Computed values

According to HSE06, Ga$_2$Sb [P6$_3$/mmc, No. 194] ([0001] axis strained by +2.4%, remaining dimensions unchanged) has a softest optical mode frequency at q = 0 (negative if unstable) of -36.31 cm^-1.
At the MACE-MPA-0+D3(BJ) (machine-learned potential) level, MgSnO$_3$ [P2$_1$/m, No. 11] (biaxial ε$_∥$ = -3%, (001) plane) (remark: without LO-TO splitting) shows an ω$_{max}$(Γ) of 734 cm^-1.
At the LDA level, AgHg$_2$InSe$_4$ [I-42m, No. 121] shows a cell volume per atom of 27.1 Å³ per atom.
According to LDA, In$_4$Bi$_3$P [P-43m, No. 215] has an energy of mixing ΔE$_{mix}$ (reference states: InP and InBi, both in space group F-43m) of 48.91 meV/atom.
According to DD-RSH-CAM, Li7TaO6 [R3] (-2.25% biaxial strain in the (11-20) plane, other dimensions held) has a theoretical min. direct gap of 8.377 eV.
According to r2SCAN+D3(BJ), TiS$_2$ [R3m, No. 160] has a softest optical mode frequency at q = 0 (negative if unstable) of 128.4 cm^-1.
According to optPBE-vdW, Ba2SrNSb [P4/mmm] has a bulk modulus B of 41 GPa.
According to PBEsol, TiN has an elastic modulus C$_{44}$ of 169.2 GPa, a VRH Poisson's ratio of 0.229, a longitudinal wave velocity of the polycrystalline aggregate of 10.13 km/s, a speed of sound (shear waves, polycrystal) of 6.009 km/s and a θ$_D$^el of 942.0 K. Experimentally, it has a C44 of 163 GPa (cubic), a Poisson's ratio of 0.25, a longitudinal speed of sound of 9.4 km/s (Brillouin scattering), a transverse speed of sound of 5.72 km/s (Brillouin scattering) and a Debye temperature of 636 K (B1, calorimetric, computed per mole of metal atoms only, low-temperature specific heat).